Crystal & Space group & Case & Functional & Remark & Result \\
\hline
triclinic Na₂Ba₂UO₂S₄ & P-1 & potassium incorporated on the barium sublattice & r2SCAN with HSE06 band edges & further charges may be stable & FWHM at room temperature of the luminescence from electron capture by a centre of charge 0 0.46 eV \\
pectolite (NaCa₂Si₃O₈(OH)) & - & nitrogen incorporated on the oxygen sublattice, site 2i at 0.23 0.59 0.6 & r2SCAN with HSE06 band edges & - & FWHM at room temperature of the luminescence from electron capture by a centre of charge 0 0.89 eV \\
β-silicon nitride & - & sodium incorporated on the silicon sublattice & r2SCAN with HSE06 band edges & - & FWHM at room temperature of the luminescence from electron capture by a centre of charge -2 0.69 eV \\
YBO2Se & Cmc21 & Mg on Y's site & r2SCAN with HSE06 band edges & further charges may be stable & FWHM at room temperature of the luminescence from electron capture by a centre of charge 0 0.47 eV \\
trigonal Mg₄Sb₂O₉ & P-3c1 & nitrogen incorporated on the oxygen sublattice, site 6f at 0.29 0 0.25 & r2SCAN with HSE06 band edges & - & luminescence band width at room temperature for capture of a hole by the defect with charge -1 0.65 eV \\
trigonal barium cadmium tantalate (Ba₃CdTa₂O₉) & P-3m1 & nickel incorporated on the tantalum sublattice & r2SCAN with HSE06 band edges & further charges may be stable & FWHM at room temperature of the luminescence from electron capture by a centre of charge -1 0.64 eV \\
BaSi7N10 & Pc & Mn on Si's site, site 2a at 0.42 0.03 0.34 & r2SCAN with HSE06 band edges & further charges may be stable & FWHM at room temperature of the luminescence from electron capture by a centre of charge 0 0.72 eV \\
monoclinic strontium orthogermanate (Sr₂GeO₄) & P2₁/c & fluorine incorporated on the oxygen sublattice, site 4e at 0.14 0.17 0.14 & r2SCAN with HSE06 band edges & - & luminescence band width at room temperature for capture of a hole by the defect with charge -1 0.73 eV \\
CoSbS3 & Pnma & F on S's site, site 4c at 0.28 0.25 0.21 & r2SCAN with HSE06 band edges & - & luminescence band width at room temperature for capture of a hole by the defect with charge 0 0.29 eV \\
monoclinic bismuth disulfide (BiS₂) & C2/m & missing sulfur atom, site 4i at 0.42 0 0.47 & r2SCAN+rVV10 with HSE06 band edges & - & luminescence band width at room temperature for capture of a hole by the defect with charge -2 0.39 eV \\
monoclinic ordered Ca₃BiAs₀.₅P₀.₅ & P2₁/c & missing bismuth atom & r2SCAN+rVV10 with HSE06 band edges & - & luminescence band width at room temperature for capture of a hole by the defect with charge +1 0.31 eV \\
BaCa2ZnS4 & Cmcm & S vacancy, site 4a at 0 0 0 & r2SCAN with HSE06 band edges & further charges may be stable; The perfect crystal gains by a distortion that a defect or a carrier set off in another calculation, so it is probably unstable at 0 K, and these numbers are for the undistorted form & luminescence band width at room temperature for capture of a hole by the defect with charge +1 0.44 eV \\